| Compound | System | Method | Basal-plane resistivity scaling figure of merit (ρ0λ) [10⁻¹⁶ Ω m²] | ρ × λ parallel to the c axis [10⁻¹⁶ Ω m²] | Strain energy [meV/atom] | Mean biaxial stress (tension positive) [GPa] |
|---|---|---|---|---|---|---|
| silver | -1.5% biaxial strain parallel to (001) | PBE | 8.645 | 8.539 | 1.828 | -1.323 |